Calculated properties

compound	space group	system	method	remark	result
Ge2 Si5 Sn5	No. 6	-	SevenNet-l3i5 (machine-learned potential)	-	bulk modulus B$_{0}$ 58 GPa
Ag1 In4 Ni1	No. 123	neutral v$_\text{Ag}$ center, pure-element reservoirs, 24-atom supercell	DFT-PBEsol	-	energy of formation 0.56 eV
Ti2PtSi2	P4/mbm	neutral B interstitial, 30-atom cell	DFT-r2SCAN	-	DOS within ~0.4 eV of E$_{F}$ 0.494 states/eV per atom
La2 Ni1 O6 Ti1(11$\bar{2}$0) surface	No. 148	11.1 Å thin film	PBEsol+DMFT	not the ground state	largest persistent d-electron local moment in the paramagnet 1.850 μB; maximum short-time (τ = 0) d-shell moment 1.898 μB
As1 Co1 Mg1(010) surface	No. 62	9.8 Å thin film	DFT (LDA)	-	WF 4.49 eV
ordered HfGa$_{0.5}$Al$_{1.5}$	No. 166	-	PBEsol+SOC	-	DOS within ~0.4 eV of E$_{F}$ 0.359 states/eV per atom
Ag2 Se2 Sn1 Te1	No. 8	P$_\text{Te}$ center, 1 out of 6	r2SCAN+D3(BJ)-ATM+SOC	doubtful: it includes the strain energy of another functional's geometry	substitutional energy 0.65 eV
Mg1 S3 Zn2(010) surface	No. 44	11.6 Å thin film	DFT (LDA)	doubtful: it includes the strain energy of another functional's geometry	surface formation energy 0.70 J m⁻²
Bi1 Sb3 Te6	No. 6	-	r2SCAN+D3(BJ)	-	average layer spacing d$_{avg}$ 10.50 Å
Eu2 I1 P1(11$\bar{2}$0) surface	No. 166	4.3 Å thin film	DFT-HSE06	-	CBM depth below vacuum 1.90 eV
Ag2 Ba1 S1 Si1 Te3	No. 8	Ge$_\text{Si}$ center, 1 out of 4	DFT-r2SCAN	-	substitutional energy 0.43 eV
ScZnVO4	Imma	neutral V vacancy, 28-atom cell, from the pure elements	DFT-r2SCAN	-	energy of formation 4.47 eV
ZrTiMo2Si4	Pmm2	Hf substituting for Zr, 1 in 4	DFT-r2SCAN	-	a 3.043 Å; b 7.841 Å; c 5.276 Å; mean distance between the dopant and its 12 nearest neighbours 2.889 Å; change in average atomic volume -0.307 %
Rh2AgSn2	-	(100) film, about 11 Å thick (on the ordered crystal's own axes), with Co for the outermost Rh	DFT-r2SCAN	-	magnetic moment 0.22 μB per atom
Pt$_{2}$Si (diplatinum silicide)	No. 157	Ir$_\text{Pt}$ center (11-fold site), 1 out of 18	DFT-PBEsol	-	substitutional energy 0.70 eV
Co3 Cu1 Ta1 Ti1	No. 160	Hf$_\text{Ti}$ center, 1 out of 4	optB88-vdW	doubtful: it includes the strain energy of another functional's geometry	substitutional energy -0.22 eV
MnAlSi	P4/nmm	(100) surface, 9.5 Å film	MS-B86bl	doubtful: it includes the strain energy of another functional's geometry	surface formation energy 1.84 J m⁻²
Au2 Ga1 Zr1(110) surface	No. 225	4.6 Å thin film	HISS	-	calculated E$_{g}$ 0.00 eV
Ag4 Cu1 In3(11$\bar{2}$0) surface	No. 156	7.7 Å thin film	DFT-r2SCAN	-	average nearest-neighbor distance 2.724 Å; film thickness measured between the outermost atomic centers 6.793 Å; shortest interatomic distance d$_{min}$ 2.414 Å
As1 Co1 O4	No. 74	Sn$_\text{As}$ center, 1 out of 4	DFT-r2SCAN	-	calculated largest energy gap near the Fermi level 1.572 eV; calculated gap between the highest occupied and lowest unoccupied levels 0.000 eV
Ag2 Ga1 In1 S6 Zn2	No. 1	-	HSEsol	-	calculated E$_{g}$ 1.61 eV
Cu1 In3 La3 Pd2(10$\bar{1}$0) surface	No. 189	19.7 Å thin film	DFT-HSE06	doubtful: it includes the strain energy of another functional's geometry	surface formation energy 1.13 J m⁻²
Bi2 Ca1 O6 Sn1	No. 146	N$_\text{O}$ center (4-fold site), 1 out of 18	WC	-	total magnetization of the cell 1 μB; maximum local spin moment 0.629 μB
Ca1 Ni1 Si2(11$\bar{2}$0) surface	No. 194	3.8 Å thin film	DFT-PBEsol	-	surface formation energy 1.34 J m⁻²
Au2Ag	Cmcm	(100) surface, 4.1 Å film	DFT-PBEsol	-	surface formation energy 1.20 J m⁻²
Al1 Ir1 Ru1 Ti1	No. 216	-	DFT-PBEsol	-	ΔE$_{f}$ -0.97 eV/atom
Au2 Sn1 Ti1	No. 123	neutral Ti$_\text{Sn}$ center, pure-element reservoirs, 32-atom supercell	OFR2	doubtful: it includes the strain energy of another functional's geometry	energy of formation -0.24 eV
ordered Rb$_{0.2}$Na$_{0.8}$I	No. 12	neutral Na$_\text{i}$ center, 30-atom supercell	DFT (LDA)	-	calculated largest energy gap near the Fermi level 3.172 eV; calculated gap between the highest occupied and lowest unoccupied levels 0.000 eV
Mo7 Ti1	No. 166	neutral Mo$_\text{Ti}$ center, 32-atom supercell	DFT (LDA)	-	DOS within ~0.4 eV of E$_{F}$ 0.529 states/eV per atom
Te1 Zr2(100) surface	No. 12	7.6 Å thin film	DFT-PBEsol	-	WF 4.02 eV
Sc5 Si3(101) surface	No. 140	11.9 Å thin film	DFT-r2SCAN	-	DOS within ~0.2 eV of E$_{F}$ 0.943 states/eV per atom
ScCuOS	P4/nmm	(101) surface, 13.2 Å film	DFT (LDA)	doubtful: the cells may differ in a second way, such as a distortion that only some of them made, so their differences needn't come from the stated change	CBM depth below vacuum 3.54 eV